First-principles data

Q: What does r²SCAN give for zinc replacing palladium (Zn_{Pd}) (site 4 of 4) in Sc-Pd compound Sc₃Pd₇ in P1̄ (1 out of 21)?
A: The substitution energy is 0.24 eV.

Task: estimate the HSE result for indium replacing copper (In_{Cu}) in Cu₃AsS₄ in P4̄3m (1 out of 12).
Answer: substitution energy 0.49 eV

Q: What does GGA-PBEsol give for Ca substituting for K (12-fold site) in K3Zn2F7 in I4/mmm (1 in 6)?
A: The substitution energy is 0.06 eV.

Q: What does PET-MAD-S 1.6 (machine-learned potential) give for palladium replacing molybdenum (Pd_{Mo}) in WC-type MoC (1 out of 18)?
A: The substitution energy is 3.26 eV.

Task: estimate the PET-OMat-S (machine-learned potential) result for Ta substituting for Ca in CaAl2O4 in P21/m (1 in 4).
Answer: substitution energy 6.79 eV

Task: estimate the GGA-PBEsol result for phosphorus replacing selenium (P_{Se}) in La₅CSe₄ in I4 (1 out of 12).
Answer: substitution energy 0.77 eV

Task: estimate the r²SCAN result for nitrogen replacing selenium (N_{Se}) (site 2 of 2) in W₃Se₂Te₄ in P3m1 (1 out of 8) (remark: doubtful: it includes the strain energy of another functional's geometry).
Answer: substitution energy 1.52 eV

Task: estimate the GGA-PBEsol result for titanium replacing scandium (Ti_{Sc}) (next to 3 Ga, 1 Ni, 4 Ru and 6 Sc) in Sc-Ru-Ni-Ga compound Sc₄Ru₂NiGa in R3̄m (1 out of 16).
Answer: substitution energy 0.06 eV

Task: estimate the SOGGA result for Sc substituting for Zr in Hf4ZrCu in P4/mmm (1 in 4) (remark: doubtful: it includes the strain energy of another functional's geometry).
Answer: substitution energy 0.08 eV

Task: estimate the GGA-PBEsol result for fluorine replacing boron (F_{B}) in Ta₃B₂ (tantalum boride) in P4/mbm (1 out of 12).
Answer: substitution energy 1.18 eV

Task: estimate the r²SCAN result for Ir substituting for Co in Sr2CoTaO6 in Fm-3m (1 in 4) (remark: doubtful).
Answer: substitution energy 3.01 eV

Q: What does MACE-MPA-0 (machine-learned potential) give for germanium replacing platinum (Ge_{Pt}) (next to 3 Pt and 3 Te) in Pt₂Te₃ (platinum telluride) in C2/m (1 out of 12)?
A: The substitution energy is 0.95 eV.

Q: What does r²SCAN+D3(BJ) give for strontium replacing magnesium (Sr_{Mg}) in MgMoN₂ (magnesium molybdenum nitride) in P6₃/mmc (1 out of 8)?
A: The substitution energy is 2.71 eV.

Q: What does LDA give for aluminum replacing indium (Al_{In}) in U-Ni-In compound U₂Ni₂In in P4/mbm (1 out of 6) (remark: doubtful: it includes the strain energy of another functional's geometry)?
A: The substitution energy is -0.29 eV.

Q: What does PBEsol+SOC give for arsenic replacing tin (As_{Sn}) in ordered Ta₀.₅Nb₀.₅Sn₂ in I4/mcm (1 out of 16) (remark: doubtful: it includes the strain energy of another functional's geometry)?
A: The substitution energy is -0.22 eV.

Q: What does r²SCAN give for silicon replacing gallium (Si_{Ga}) (site 3 of 4) in ordered Ga₀.₈₇₅Al₀.₁₂₅Sb in Amm2 (1 out of 14) (remark: doubtful)?
A: The substitution energy is 1.33 eV.

Task: estimate the WC result for S substituting for Cl (site 2 of 2) in Cs4Cl3Br in Cmmm (1 in 12) (remark: doubtful: it includes the strain energy of another functional's geometry).
Answer: substitution energy 3.55 eV

Q: What does GGA-PBEsol give for oxygen replacing nitrogen (O_{N}) (site 3 of 3) in VTi₄C₂N₃ in R3m (1 out of 12)?
A: The substitution energy is -1.88 eV.

Task: estimate the optB86b-vdW result for Ga substituting for Sn (next to 6 S) in Sn5S6Se4 in Cm (1 in 10) (remark: doubtful: it includes the strain energy of another functional's geometry).
Answer: substitution energy 0.71 eV

Task: estimate the r²SCAN+rVV10 result for antimony replacing selenium (Sb_{Se}) (site 6 of 6) in TiMo₂Se₆ (titanium molybdenum selenide) in P3m1 (1 out of 24).
Answer: substitution energy 2.01 eV

Q: What does MACE-MPA-0 (machine-learned potential) give for cadmium replacing copper (Cd_{Cu}) in Au-Cu-Sn compound Au₄CuSn₃ in P6̄m2 (1 out of 4)?
A: The substitution energy is -0.93 eV.

Task: estimate the PET-OMat-S (machine-learned potential) result for copper replacing cobalt (Cu_{Co}) in Sc-Co-In compound ScCoIn₅ in P4/mmm (1 out of 4).
Answer: substitution energy 0.18 eV

Task: estimate the AM05 result for molybdenum replacing tungsten (Mo_{W}) in W₃NbCN₃ in P6̄m2 (1 out of 9) (remark: doubtful: it includes the strain energy of another functional's geometry).
Answer: substitution energy -0.36 eV

Task: estimate the TM result for calcium replacing lithium (Ca_{Li}) in LiO₈ (lithium oxide) in P1̄ (1 out of 4) (remark: doubtful: it includes the strain energy of another functional's geometry).
Answer: substitution energy -2.13 eV

Q: What does r²SCAN give for O substituting for S in Li2CuAsS4 in I-42m (1 in 20)?
A: The substitution energy is -1.71 eV.

Task: estimate the rev-vdW-DF2 result for tungsten replacing tantalum (W_{Ta}) (site 2 of 4) in Ta-Mo compound Ta₇Mo in P2/m (1 out of 28) (remark: doubtful: it includes the strain energy of another functional's geometry).
Answer: substitution energy -0.11 eV

Task: estimate the AM05 result for yttrium replacing hafnium (Y_{Hf}) in HfCuGe₂ (hafnium copper germanide) in P4/nmm (1 out of 8) (remark: doubtful: it includes the strain energy of another functional's geometry).
Answer: substitution energy 0.11 eV

Task: estimate the HSE result for titanium replacing scandium (Ti_{Sc}) (site 2 of 2) in Sc₄In₂AlN₇ (scandium indium aluminum nitride) in C2/m (1 out of 8) (remark: doubtful: it includes the strain energy of another functional's geometry).
Answer: substitution energy 1.19 eV

Q: What does r²SCAN+SOC give for niobium replacing scandium (Nb_{Sc}) (site 2 of 3) in Sc-Ir-Sn compound Sc₅Ir₆Sn in C2/m (1 out of 10)?
A: The substitution energy is 1.45 eV.

Task: estimate the r²SCAN+D3(BJ)-ATM result for tantalum replacing titanium (Ta_{Ti}) (site 2 of 3) in Li₂Ti₆O₁₃ (lithium titanium oxide) in C2/m (1 out of 12) (remark: doubtful: it includes the strain energy of another functional's geometry).
Answer: substitution energy 1.20 eV

Task: estimate the PET-OMAD-S (machine-learned potential) result for yttrium replacing scandium (Y_{Sc}) (10-fold site) in Sc-Pd-Zn compound Sc₂PdZn₅ in P2₁/m (1 out of 8).
Answer: substitution energy 0.16 eV

Task: estimate the vdW-DF2 result for cadmium replacing silver (Cd_{Ag}) in BaAgSb (barium silver antimonide) in P6₃/mmc (1 out of 8) (remark: doubtful: it includes the strain energy of another functional's geometry).
Answer: substitution energy 0.68 eV